According to r2SCAN on r2SCAN+rVV10 geometries, a surface Ir atom (bonded to O and 9 Ir, and to O of the adsorbate; 1.2 Å below the adsorbate-free surface's top heavy atom; one of 4 alike) beside reacted O3 (split into O2 (on Ir) and O (on Ir)) on Ir(111)-(2×2)-O (θ = 1/4, fcc sites) (0.98 nm⁻² coverage) (remark: other products may be lower) has a Bader charge of Ir (ground state) of 0.46 e, a Bader charge of Ir (with the core hole, counting its charge) of 0.28 e and a range of the initial-state Ir 4f7/2 shifts over the like atoms (highest less lowest) of 0.05 eV.